When a neutral Zn vacancy (site 3 of 3) in CdZnSSe (space group Pmm2) (24-atom cell) is calculated with r²SCAN, the mean outward shift of the defect site's first shell of neighbours is -0.039 Å and the largest shift of a host atom is 0.122 Å.
When neutral Ga on the Ir site (GaIr) in GaIr₃La₂ (space group R-3m) (24-site supercell) is calculated with r²SCAN, the mean outward shift of the defect site's first shell of neighbours is 0.029 Å and the largest shift of a host atom is 0.157 Å.
When a neutral missing O atom (VO) in In₃Ca₇O₂ (space group Cmmm) (24-site supercell) is calculated with r²SCAN, the mean outward shift of the defect site's first shell of neighbours is 0.083 Å and the largest shift of a host atom is 0.131 Å.
We ran r²SCAN on a neutral missing S atom (VS) (site 1 of 6) in ZnHgCd₄S₆ (space group P3m1) (36-site supercell) and found that its mean outward shift of the defect site's first shell of neighbours is -0.348 Å and its largest shift of a host atom is 0.502 Å.
When a neutral missing Ni atom (VNi) (site 2 of 3) in Ni₉LaMg₂ (space group R-3m) (36-site supercell) is calculated with r²SCAN, the mean outward shift of the defect site's first shell of neighbours is 0.034 Å and the largest shift of a host atom is 0.246 Å.
When neutral Mn on the Rh site (MnRh) (site 1 of 2) in Al₂Rh₂FeMnTi₂ (space group P-4m2) (32-site supercell) is calculated with PBEsol, the mean outward shift of the defect site's first shell of neighbours is -0.024 Å and the largest shift of a host atom is 0.039 Å.
We ran r²SCAN on a neutral missing Mo atom (VMo) (next to 12 Fe, 1 Mo and 3 Ru) in Fe₈RuMo₃ (space group P3m1) (36-site supercell) and found that its mean outward shift of the defect site's first shell of neighbours is -0.006 Å and its largest shift of a host atom is 0.051 Å.
We ran r²SCAN on neutral Co on the Mn site (CoMn) in ZnCoRhMn (space group F-43m) (32-site supercell) and found that its mean outward shift of the defect site's first shell of neighbours is -0.079 Å and its largest shift of a host atom is 0.091 Å.
When a neutral missing P atom (VP) in Fr₂GeP₂ (space group Ibam) (30-site supercell) is calculated with HSE06, the mean outward shift of the defect site's first shell of neighbours is -0.042 Å and the largest shift of a host atom is 0.281 Å.
When a neutral missing Pd atom (VPd) (next to 9 Pd and 3 Ti) in Pd₅Ti₂ (space group P-1) (28-site supercell) is calculated with r²SCAN, the mean outward shift of the defect site's first shell of neighbours is -0.051 Å and the largest shift of a host atom is 0.132 Å.
When a neutral N vacancy (next to 2 In, 3 Sc and 1 Y) in YSc4InN6 (space group Pm) (24-atom cell) is calculated with r²SCAN, the mean outward shift of the defect site's first shell of neighbours is 0.045 Å and the largest shift of a host atom is 0.156 Å.
When a neutral Sc vacancy in ScZn2 (space group P-62m) (27-atom cell) is calculated with r²SCAN, the mean outward shift of the defect site's first shell of neighbours is -0.106 Å and the largest shift of a host atom is 0.352 Å.